DFT results

Q: What does RPBE + dilute-defect thermodynamics give for LiAl$_3$ (Pm-3m) (Al excess of 0.2 at.%) (remark: the same calculation in r2SCAN missed its lab check on diffusion in compounds; a lower path may exist)?
A: The apparent activation energy for diffusion by the Li vacancy mechanism at 300 °C, including vacancy formation and migration is 1.66 eV.